monoclinic HfO2, (F_O + Sr_Hf) complex, charge 0, spin 1/2, on the O site with 3 Hf at a mean 2.08 Å, about C1 symmetry, nucleus: Hf with 7 O at 2.02 to 2.43 Å, 2.03 Å from the atom with the most spin by DD-PBE0 on HSE06 geometries (remark: this charge is never the stable one; the isotropic part lacks core polarization) => ¹⁷⁷Hf isotropic hyperfine parameter a_iso -23.6 MHz, dipolar ¹⁷⁷Hf hyperfine coupling constant T (A∥ = a_iso + 2T) -0.91 MHz